With PET-MAD (a learned potential), we obtain for oxygen adsorbed on Rh(111) after dosing 1000 L O2 at 250 K a differential adsorption energy of atomic oxygen at the coverage reached of -1.60 eV and a ⟨E_ads(O)⟩ of -2.44 eV. With r²SCAN (VASP, relaxed), we obtain for Al_i in the a-Ti0.50(Si,Ge)0.50 layer of a contact to Si0.5Ge0.5 (site 2, coordination 4 Ge + 2 Si, sample #12) a segregation energy relative to the bulk of -1.15 eV, a shift in the Schottky barrier for electrons of 0.014 eV and a dopant-induced volume change ΔV of 21.5 Å³. Calculations on Si hopping along O-Si⁴⁺-O at a Si(001)/SiO2 interface, model B (around 1: Si-O-Si 123° and 150°) at -3.0% strain with r²SCAN (CP2K, relaxed) yield an energy after the jump minus energy before of -0.856 eV and a migration barrier of 0.428 eV. Calculations on a-Ti0.50Si0.50/Si (wide contact sample 4, dopant: In_Si, plane 2, site 2, NN: 4 Si) with PET-MAD (a learned potential, unrelaxed) yield a segregation energy relative to the bulk of -0.972 eV. Calculations on a Σ5(310) molybdenum grain boundary with oxygen segregated to interstitial site 1 and sulfur to the compressed substitutional site with PET-MAD (a learned potential) yield a segregation energy normalised per defect of -2.21 eV and a GB excess volume of 1.20 angstrom. With the mean of r²SCAN and BEEF-vdW, we obtain for oxygen on a monolayer of Ru on Pt(111) an oxygen adsorption energy (θ = 1/4 ML) of -3.12 eV, an adsorption energy E_ads of the O added between 1/4 and 1/2 ML of -2.63 eV, a differential adsorption energy of oxygen on going from 1/2 to 1 monolayer of -2.31 eV, a ΔΦ at 1/4 ML of -0.029 eV, an O–surface stretching frequency at 1/4 ML of 397 cm^-1 and a ΔE_swap of the top two layers with O adsorbed of 0.41 eV atom⁻¹. With a tunnelling model on HSE06 + SOC, we obtain for Ga substituting for Si in plane 3 (site 4, 4 Si neighbors) at the a-Ti0.33Si0.67/Si interface, sample 2 a log base 10 of the area-specific contact resistance in Ω cm² of -9.27. With r2SCAN meta-GGA, we obtain for sample 20 of the a-Ti0.50(Si,Ge)0.50/Si0.5Ge0.5 contact stack with S in place of Ge in the film (site 2, coordination shell of 2 Ti, 2 Ge and 2 Si) (remark: the film changed) a dopant-induced volume change ΔV of 2.88 Å³, a residual energy following removal of the dopant impurity of -0.20 eV and an abs(ΔV) remaining after removal of the dopant of 1.3 Å³. With PET-MAD (a learned potential), we obtain for a Σ3(111) grain boundary in Mo a grain boundary energy per unit area of 1.80 J/m² and a GB excess volume of 0.205 angstrom. With PET-MAD (a learned potential), we obtain for chemisorbed O on 1 ML of Li on Au-covered Ag(111) strained by +2% an oxygen adsorption energy (θ = 1/4 ML) of -4.68 eV, an adsorption energy E_ads of the O added between 1/4 and 1/2 ML of -3.17 eV, a differential adsorption energy of oxygen on going from 1/2 to 1 monolayer of -1.90 eV and an O–surface stretching frequency at 1/4 ML of 320 cm^-1. With CCSD(T) at the basis limit, we obtain for the insertion channel of the Al(SiH3) + H3Si-Cl reaction an E(separated reactants) − E(complex) of 15.49 kJ/mol, a barrier to insertion of 23.68 kJ/mol and an E(products) − E(reactants) of -196.93 kJ/mol. With the mean of r²SCAN and BEEF-vdW, we obtain for an oxygen adlayer on a Ni(111) slab strained by +3% an oxygen adsorption energy (θ = 1/4 ML) of -2.52 eV, an adsorption energy E_ads of the O added between 1/4 and 1/2 ML of -1.68 eV, a differential adsorption energy of oxygen on going from 1/2 to 1 monolayer of -0.244 eV, a ΔΦ at 1/4 ML of 0.87 eV, an O–surface stretching frequency at 1/4 ML of 468 cm^-1 and a ΔE_swap of the top two layers with O adsorbed of 0.00 eV atom⁻¹.